compound	space group	system	theory	remark	result
monoclinic ZnCdMg2O4	Cm, No. 8	(010) slab, t_film = 8.3 Å	r²SCAN+rVV10	-	theoretical Eg 2.03 eV
tetragonal Sr2Ba2Se3Te	I4/mmm, No. 139	-	GLLB-SC	doubtful	directionally averaged hole effective mass (harmonic mean) 0.491 m_e
tetragonal Ag3RuSc4	P4/mmm, No. 123	(110) slab, t_film = 4.6 Å	DFT (PBEsol)	-	electronic DOS in a window of about ±0.2 eV centered on the Fermi energy 0.935 states/eV per atom
orthorhombic GaRh3	Pmmn, No. 59	-	DFT (r2SCAN)	-	unit cell dimension a 4.396 angstrom; b-axis lattice constant 5.463 angstrom; lattice parameter c 4.591 angstrom; density 11.40 g/cc; ⟨dNN⟩ 2.662 angstrom; minimum interatomic distance 2.662 angstrom
hexagonal PtIrMg4Si2	P-6m2, No. 187	(11-20) slab, t_film = 8.4 Å	PET-OMat-S (machine-learned potential)	-	specific surface energy 1.15 J m-2
monoclinic Zn2Cd2TeS3	Cm, No. 8	-	PET-MAD-S 1.6+D3(BJ) (machine-learned potential)	-	compression modulus 59 GPa
Ru2NiGeSi2	P4/mmm	(110) surface, 4.2 Å film	BEEF-vdW	doubtful: it includes the strain energy of another functional's geometry	specific surface energy 1.23 J m-2
tetragonal Ag3ZrSc4	P4/mmm, No. 123	Pt at the Ag position (14-fold site), sublattice concentration 1/12	DFT (PBEsol)	-	ΔE_sub -2.00 eV
Nb4B2SnAs	P-6m2	-	DFT (r2SCAN)	-	E_f -0.65 eV/atom
rhombohedral BeCs4P2	R-3m, No. 166	-	hybrid DFT (HSE06)	-	unit cell dimension a 6.110 angstrom; lattice parameter c 26.57 angstrom; density 3.494 g/cc; ⟨dNN⟩ 2.917 angstrom; minimum interatomic distance 1.991 angstrom
tetragonal CuPd2Fe	I4/mmm, No. 139	(100) slab, t_film = 5.8 Å	PBEsol+SOC	-	E_vac − EF 4.83 eV
hexagonal Hf5Si3	P6_3/mcm, No. 193	Sb at the Hf position (15-fold site), sublattice concentration 1/20	hybrid DFT (HSE06)	-	electronic DOS in a window of about ±0.4 eV centered on the Fermi energy 0.431 states/eV per atom
monoclinic AlIn4P2As3	Cm, No. 8	(010) slab, t_film = 8.4 Å	DFT (LDA)	-	valence band maximum below the vacuum level 5.27 eV
Pd6Ga8Al	R-3	neutral Ga vacancy (6-fold site), 30-atom cell	DFT (r2SCAN)	-	electronic DOS in a window of about ±0.4 eV centered on the Fermi energy 0.256 states/eV per atom
hexagonal GaHf2C	P6_3/mmc, No. 194	(11-20) slab, t_film = 4.9 Å	PET-OMat-S (machine-learned potential)	-	specific surface energy 2.14 J m-2
monoclinic Bi2Ru6Ti4SbAs	Cm, No. 8	-	hybrid DFT (HSE06)	-	average volume per atom 16.6 Å³ per atom
orthorhombic MoDyB4	Pbam, No. 55	(010) slab, t_film = 5.8 Å	DFT (PBEsol)	-	E_vac − EF 4.18 eV
beta-zinc diphosphide	P2_1/c, No. 14	Cu at the Zn position (site 1 of 2), sublattice concentration 1/8	DFT (LDA)	doubtful	ΔE_sub 0.27 eV
monoclinic Ga7InP6As2	Cm, No. 8	-	B3LYP	-	theoretical largest Eg near the Fermi energy 1.831 eV; theoretical occupied-unoccupied gap 1.831 eV
orthorhombic CoLa3	Pnma, No. 62	(001) slab, t_film = 13.0 Å	r²SCAN+rVV10	-	electronic DOS in a window of about ±0.2 eV centered on the Fermi energy 1.132 states/eV per atom
tetragonal chromium dibromide	P4_2/mnm, No. 136	-	HISS	-	net magnetization 1.33 μB/atom
rhombohedral PdIr2Y4	R-3m, No. 166	(10-11) slab, t_film = 12.3 Å	r²SCAN+D3(BJ)-ATM	-	specific surface energy 1.59 J m-2
hexagonal titanium aluminum carbide 312	P6_3/mmc, No. 194	O at the C position, sublattice concentration 1/16	hybrid DFT (HSE06)	-	ΔE_sub -3.38 eV
hexagonal VTaSi	P-62m, No. 189	neutral Si-on-vanadium antisite defect, 27-atom simulation cell	DFT (PBEsol)	-	electronic DOS in a window of about ±0.4 eV centered on the Fermi energy 0.747 states/eV per atom; net spin magnetisation per cell 0.000 μB; largest local spin magnetic moment μ_spin 0.000 μB
orthorhombic GeSi5	Amm2, No. 38	Sn at the Ge position, sublattice concentration 1/12	hybrid DFT (HSE06)	doubtful: it includes the strain energy of another functional's geometry	ΔE_sub 0.53 eV
tetragonal CuFe2Hf3	P4/mmm, No. 123	(110) slab, t_film = 10.9 Å	hybrid DFT (HSE06)	-	electronic DOS in a window of about ±0.2 eV centered on the Fermi energy 0.550 states/eV per atom
trigonal CeH2P2O6	P-3m1, No. 164	2D form, 1L	TM	-	theoretical Eg 1.45 eV
monoclinic In6NiRh5	P2/m, No. 10	(001) slab, t_film = 6.8 Å	r²SCAN+rVV10	-	specific surface energy 1.45 J m-2
orthorhombic Cu2CaO3	Pmmn, No. 59	Ta at the Ca position, sublattice concentration 1/8	DFT (r2SCAN)	-	ΔE_sub -0.73 eV
tetragonal GaAu2Y3	P4/mmm, No. 123	Ca at the Y position (next to 4 Au and 4 Ga), sublattice concentration 1/12	hybrid DFT (HSE06)	-	electronic DOS in a window of about ±0.4 eV centered on the Fermi energy 0.452 states/eV per atom
monoclinic ScYN2	C2/m, No. 12	neutral N monovacancy (next to 1 Sc and 5 Y), 32-atom supercell, referenced to the pure elements	SevenNet-l3i5+D3(BJ) (machine-learned potential)	-	E_f 3.45 eV
half-Heusler PtDySb	-	-	hybrid DFT (HSE06)	-	net magnetization 1.67 μB/atom